Simulation summary

Within ωB97X-D3(BJ), gaseous ZrCl3(hfac)⁻ (doublet, anion of: trichloro(hexafluoroacetylacetonato)zirconium) is found to have a center-to-ligand d_min(Zr–Cl) of 2.388 angstrom, a longest Zr–Cl distance from the central atom to a ligand of 2.430 angstrom, a center-to-ligand d_min(Zr–O) of 2.011 angstrom, a longest Zr–O distance from the central atom to a ligand of 2.042 angstrom, a minimum bond angle θ(Cl–Zr–Cl) of 94 degrees and a largest ∠Cl–Zr–Cl of 117 degrees.